First-principles data

Au₂AlFeO₄ (R3̄m) | HISS | largest spin moment on one atom: 4.210 μB
ordered Na₀.₅K₂.₅P (P3m1) | PBEsol | volume: 32.4 Å³/atom
TaMnNi5Rh (Pmmm), +1.6% uniaxial strain along [010] | PBEsol | volume: 11.9 Å³/atom
W3Pb (Pm-3n) | N12 | volume: 17.1 Å³/atom